Calculated properties

monoclinic SrVSi2O6 (C2/c) by r²SCAN+U → per-axis rms displacement of Sr atoms from equilibrium at 298 K 0.083 angstrom, per-axis rms displacement of V atoms from equilibrium at 298 K 0.065 angstrom, per-axis rms displacement of Si atoms from equilibrium at 298 K 0.062 angstrom, per-axis rms displacement of O atoms from equilibrium at 298 K 0.080 angstrom
tetragonal AgIn3P2Te2 (P-4m2) by HSE06 with spin–orbit coupling → intrinsic electrical conductivity divided by the relaxation time at 300 K 5.8e-06 ×10¹⁸ per Ω m s, intrinsic electrical conductivity divided by the relaxation time at 600 K 0.0076 ×10¹⁸ per Ω m s, intrinsic electrical conductivity divided by the relaxation time at 900 K 0.12 ×10¹⁸ per Ω m s
CuIn5Te8 (P-42m), at 300 K by r²SCAN+rVV10 → phonon frequency at 50% of cumulative κ_lat (grain size 100 nm) 32 cm-1, phonon frequency at 90% of cumulative κ_lat (grain size 100 nm) 57 cm-1
tetragonal KBS2O8 (P4/ncc) by r2SCAN (remark: without LO-TO splitting) → highest phonon wavenumber at q = 0 (without LO–TO splitting) 1410 cm-1
orthorhombic BaSrZnP2 (Cmc21) by HSE06 → high-frequency dielectric constant 8.23, index of refraction (n) 2.87, n_max − n_min 0.039, below-gap reflectance 0.233, electronic polarisability 22.4 Å³ per formula unit
tetragonal Ca4BiAsO (I4mm) by HSE06 with spin–orbit coupling → undoped Seebeck coefficient α at 600 K (scattering rate ∝ DOS) -168 μV K⁻¹, undoped Seebeck coefficient α at 900 K (scattering rate ∝ DOS) -141 μV K⁻¹
tetragonal Ca2TiO4 (I4/mmm), n-type conduction by r²SCAN with spin–orbit coupling → maximum S²σ/τ at 300 K 9.8 ×10¹⁰ W/(m K² s), maximum S²σ/τ at 600 K 19 ×10¹⁰ W/(m K² s), maximum S²σ/τ at 900 K 27 ×10¹⁰ W/(m K² s)
monoclinic CuMgInTe3 (Cm), free holes by r²SCAN with spin–orbit coupling (remark: The undoped crystal's own electrons and holes change the coefficient by 10 μV/K or more up to 10¹⁸ per cm³ at 900 K, and the second set's often at heavier doping and lower temperature too. Those values hang on the gap, and on giving electrons and holes the same relaxation time. r2SCAN usually makes a gap too narrow. HSE06 gives these bands a gap of 1.24 eV) → Seebeck coefficient α for a doping density of 1e+18/cm³ at 900 K 340 μV K⁻¹, Seebeck coefficient α for a doping density of 1e+19/cm³ at 900 K 449 μV K⁻¹, Seebeck coefficient α for a doping density of 1e+20/cm³ at 900 K 264 μV K⁻¹, Seebeck coefficient α for a doping density of 1e+21/cm³ at 900 K 104 μV K⁻¹
GdMoO4Br (P-1), at 300 K by r2SCAN → lattice thermal conductivity along the a axis 1.1 W/mK, lattice thermal conductivity κ_l in the b direction 0.86 W/mK, κ_L along c 1.0 W/mK
orthorhombic Tl2BeF4 (thallium tetrafluoroberyllate) (Pnma), free holes by r²SCAN with spin–orbit coupling (remark: The holes are so heavy that they may hop rather than move in bands, which the calculation assumes) → Seebeck coefficient α for a doping density of 1e+18/cm³ at 300 K 796 μV K⁻¹, Seebeck coefficient α for a doping density of 1e+19/cm³ at 300 K 597 μV K⁻¹, Seebeck coefficient α for a doping density of 1e+20/cm³ at 300 K 399 μV K⁻¹, Seebeck coefficient α for a doping density of 1e+21/cm³ at 300 K 200 μV K⁻¹
ZrGa2 (Cmmm) by r2SCAN → highest lattice vibrational frequency 261 cm-1, DOS-weighted average phonon frequency ω_av 158 cm-1, Debye temperature from the mean phonon frequency 303 K, width of the widest forbidden frequency range between phonon bands 0 cm-1, vibrational zero-point energy 29.3 meV per atom, specific heat at constant volume at 298 K 0.308 J/g·K
tetragonal lanthanum orthoniobate, calculated at 300 K by r2SCAN → phonon thermal conductivity 3.1 W/mK, isotopically pure κ_ph 3.1 W/mK, lattice thermal conductivity of a polycrystal with 100 nm grains 2.6 W/mK, lattice component of thermal diffusivity 1.3 mm²/s, ρc_v 2.29 MJ/(m³ K), heat-capacity-weighted mean anharmonic linewidth relative to frequency (%) 3.3